Calculations on Cr1 F4 Na2 [P2₁/c] with the spin-polarised Bethe-Salpeter equation (on G0W0's levels from HSE06) yield a lowest ligand-field (d→d) transition energy in the Bethe-Salpeter approach of 0.72 eV.